[r²SCAN ΔSCF on r²SCAN+rVV10 geometries] hydroxylated anatase TiO2(001) at a terminal OH coverage of 4.7 nm⁻², C atom (bonded to 2 H and 2 C; one of 2 alike) of intact adsorbed butanal, surface coverage 0.78 nm⁻² (remark: not checked against measurements; the real surface's full reconstruction is left out; at best metastable, as a reacted form is lower; a bond of the surface opens): core-level C 1s binding-energy shift (relative to C bonded to 2 H and 2 C in gaseous butanal, a mean over 2 such atoms) = -0.40 eV, initial-state part of the C 1s shift (relative to C bonded to 2 H and 2 C in gaseous butanal, a mean over 2 such atoms) = 0.82 eV, final-state (screening) part of the C 1s shift (relative to C bonded to 2 H and 2 C in gaseous butanal, a mean over 2 such atoms) = -1.22 eV
[HSE06 ΔSCF on r²SCAN+rVV10 geometries] α-cristobalite SiO2(101) slab with single (Q3) silanols at a coverage of 4.9 nm⁻², C atom (in C4H10AlO3; bonded to 3 H and C; one of 2 alike) of the adsorbed product of the step O-AlEt2* + O3 → O-AlEt(OOOEt)* (earlier: AlEt3 monomer binds at O-H and loses Et as C2H6), surface coverage 0.61 nm⁻² (remark: not checked against measurements; the product may have lower forms): core-level C 1s binding-energy shift (relative to C bonded to 3 H and C in gaseous AlEt3) = -0.42 eV